Pt3Ti3GeSi2 (P-6, #174)
functional: DFT-PBE
remark: doubtful: it includes the strain energy of another functional's geometry
E_f: -0.87 eV per atom

Pb2YTaF12 (C222)
functional: SCAN
remark: doubtful: it includes the strain energy of another functional's geometry
E_f: -3.35 eV per atom

HgBr (Fm-3m, #225)
functional: DFT (LDA)
E_f: -0.39 eV per atom
experiment: Hg2Br2 (tetragonal, I4/mmm): formation enthalpy -207 kJ/mol

Si2SbAsTe5 (P3m1)
functional: optB88-vdW
E_f: 0.05 eV per atom